Ba3Cu4 (space group R-3m) by rev-vdW-DF2 → sliding barrier ΔE_slide 0.98 meV/Å², barrier height for layer gliding (at the higher-barrier gap where there are two) 0.98 meV/Å²
CaY3Sb4S12 (1 0 -1) surface (space group Pm) by r2SCAN+rVV10 → E_surf 0.44 J m-2
WZnB (space group Cmcm) by DFT (r2SCAN) → mean atomic volume 11.7 Å^3/atom
CaLaAlO4 (space group I4mm) by HSEsol → calculated band gap Eg 4.50 eV
HfTiO4 (space group C2) by hybrid DFT (HSE06) → calculated direct gap Eg^dir 4.07 eV, calculated energy gap including spin-orbit interaction 3.80 eV [experiment: HfTiO4 (orthorhombic, Pbcn): optical gap = 3.42 eV (nanostructure, nanocrystalline sputtered film, allowed indirect transition, optical transmission)]
Ag2MnTeO6 (space group P-31c) by r2SCAN+U (remark: the magnetic order is undecided) → largest local moment 2.66 Bohr magnetons, μ_0M_s 0.00 T, min(E_non-FM) − EFM 0.0 meV per magnetic atom
InNbF8 (space group P1) by r2SCAN+rVV10 → mean atomic volume 14.7 Å^3/atom
Hf2As (space group Pnnm) by DFT (r2SCAN) → elongation ratio of the Wulff shape 1.02, equilibrium morphology flatness 1.06, percentage of total facet area from the dominant form in the equilibrium morphology 16 %, Wulff-averaged surface energy 1.81 J m-2, 5 nm particle formation energy -0.625 eV atom⁻¹, sphericity of the equilibrium crystal shape 0.95
tetragonal bismuth oxychloride by DFT (r2SCAN) → calculated density 7.53 g cm⁻³, energy relative to competing phases -98 meV per atom, E_coh 3.56 eV atom⁻¹ [experiment: density = 7.72 g/cm³ (bismoclite)]
antiperovskite MnFe3N by DFT (r2SCAN) → net magnetization 2.32 μ_B/atom
Mg3TeSe2 (space group Cmcm), carriers: holes by hybrid DFT (HSE06) → hole mass mh along the lowest-mass direction with the HSE06 hybrid functional 0.57 m₀, HSE06 hole effective mass along the heaviest direction 2.24 m₀, assured HSE06 hole DOS effective mass 1.23 m₀, valence-band Nv*K* at the HSE06 level 1.4, assured HSE06 complexity factor for holes 1.4, min[E_VB1(k) − E_VB2(k)] for the top two valence bands near the VBM (HSE06) 0.04 eV
BaIrGe3 (space group I4mm) by DFT (r2SCAN) → ΔHf -0.56 eV atom⁻¹
Y4SiTe3 (space group P2/c), (121) surface by DFT (r2SCAN) → r2SCAN E_ads(NH3, molecular) -1.07 eV
Hf11Ge2N10 (space group R-3m) by DFT (r2SCAN) → mean atomic volume 12.6 Å^3/atom
BaRu2P2 (space group I4/mmm) by DFT (r2SCAN) → net magnetization 0.00 μ_B/atom
K2SrNi4Ge4 (space group I4/mmm) by DFT (r2SCAN) → shear modulus 10 GPa, Young's modulus 24 GPa